Calculated properties

| Formula | Symmetry | Theory | Result |
|---|---|---|---|
| Cd2Sn2SbP3 | C2 | Boltzmann equation in r²SCAN+rVV10 | Wigner coherence term as a fraction of the total lattice thermal conductivity at room temperature (r2SCAN, Boltzmann transport) 0.54 %; lattice thermal conductivity anisotropy ratio κ_max/κ_min at room temperature (BTE, r2SCAN) 1.22; lattice thermal conductivity along the least conductive direction at room temperature (BTE, r2SCAN) 7.64 W/(m·K); mean phonon Γ/ω at room temperature (r2SCAN BTE) 0.82 %; average lattice thermal conductivity at room temperature from the Boltzmann transport equation with r2SCAN 8.42 W/(m·K); average κ_lat (r2SCAN+vdW, 300 K, grain size 20 nm) 1.72 W/(m·K) |
| Na2AuBi | Cmcm | rev-vdW-DF2 | V/N 26.5 Å3/atom |